Simulation summary

C10H12AgAsF6N4 (space group C2/c, No. 15) was studied in r²SCAN+rVV10, where its electron DOS effective mass equals 4.1 mₑ, its 300 K effective density of conduction-band states N_C equals 2.1e+20 cm^-3, its gap to the next-higher conduction band equals 0.05 eV, its hole eff. mass equals 5.4 mₑ, its effective hole mass for density of states calculations equals 8.2 mₑ and its N_V (300 K) equals 5.9e+20 cm^-3. Within r2SCAN, Pd4 Pt5 Sn4 (space group I4/m, No. 87) is found to have an electronic DOS at the Fermi energy of 0.40 per eV per atom. Al1 Fe1 Mn2 O6 (space group P1, No. 1) was studied in r²SCAN+U, where its elastic constant C24 equals 7.5 GPa, its elastic constant C25 equals -3.7 GPa, its elastic constant C26 equals -4.9 GPa, its elastic constant C34 equals 24.9 GPa, its elastic constant C35 equals 5.8 GPa and its elastic constant C36 equals -6.8 GPa. Within r²SCAN+rVV10, C14H8Mn2MoN12 (space group P-1) is found to have an electron effective mass along a of 1.6 mₑ, an effective electron mass at 9° to the b* axis of 4.1 mₑ and an effective electron mass along c* of 48 mₑ. Al2 Ti3 V1 (space group Cmmm, No. 65) was studied in r2SCAN, where its logarithmic derivative of the magnetic moment with respect to volume equals 4.06 and its bulk modulus B equals 122 GPa. Ho1 Se6 Tb2 Tl3 (space group C2/m, No. 12) was studied in r²SCAN+rVV10, where its electron occupation of the 6s subshell per thallium atom equals 1.9, its centre of gravity of the occupied Tl 6s states with respect to the top of the valence band equals -4.99 eV, its electron occupation of the 6p subshell per thallium atom equals 0.9, its electron occupation of the 5d subshell per terbium atom equals 1.8, its electron occupation of the 5d subshell per holmium atom equals 1.8 and its electron occupation of the 4p subshell per selenium atom equals 4.6. Ni1 P8 Ta1 (space group P-31c, No. 163) was studied in r2SCAN, where its average volume of tantalum atoms by Bader partitioning equals 13.4 Å³, its average volume of nickel atoms by Bader partitioning equals 10.7 Å³ and its average volume of phosphorus atoms by Bader partitioning equals 16.0 Å³. Within r²SCAN+U+rVV10, Cl6 Cs1 Mn1 Pu1 (space group P312, No. 149) is found to have a formation energy from the elements of -2.11 eV per atom. C8H9N3O3 (space group P21, No. 4) was studied in HSE06, where its calculated lowest direct bandgap equals 2.65 eV and its calculated E_gap with SO coupling equals 2.65 eV. Ag1 Al3 Sc4 (space group P4/mmm, No. 123) was studied in r2SCAN, where its ε″ (interband, 3 eV) equals 11 and its ε″ (interband, 5 eV) equals 6.6. Br7 Tl3 Zr1 (space group Cm, No. 8) was studied in r²SCAN+rVV10, where its electric field gradient V_zz at Zr equals -0.42 ×10²¹ V/m², its electric field gradient asymmetry η at the zirconium nucleus equals 0.34, its absolute value of the nuclear quadrupole coupling constant of zirconium equals 1.77 MHz and its frequency of the uppermost Zr NQR line equals 0.520 MHz. Na3SnSi3O9F (space group C2/m) was studied in r2SCAN, where its electron occupation of the 5s subshell per tin atom equals 0.6, its centre of gravity of the occupied Sn 5s states with respect to the top of the valence band equals -6.76 eV, its electron occupation of the 5p subshell per tin atom equals 0.9, its centre of gravity of the occupied Sn 5p states with respect to the top of the valence band equals -4.17 eV, its electron occupation of the 3p subshell per silicon atom equals 0.9 and its centre of gravity of the occupied Si 3p states with respect to the top of the valence band equals -4.14 eV. Ir1 Pd3 Y4 (space group P4/mmm, No. 123) was studied in r2SCAN, where its electronic DOS at the Fermi energy equals 0.55 per eV per atom. Fe1 Pd2 Pt1 (space group P4/mmm, No. 123) was studied in r2SCAN, where its net spin moment equals 1.15 μB/atom. Cd2 O1 Se1 (space group I-42d, No. 122) was studied in r2SCAN, where its electron DOS effective mass equals 0.069 mₑ, its 300 K effective density of conduction-band states N_C equals 4.5e+17 cm^-3, its gap to the next-higher conduction band equals 3.35 eV, its hole eff. mass equals 1.0 mₑ, its effective hole mass for density of states calculations equals 1.9 mₑ and its N_V (300 K) equals 6.5e+19 cm^-3. Within r2SCAN, Ni1 Zn2 Zr6 (space group P-62m, No. 189) is found to have a formation energy from the elements of -0.22 eV per atom.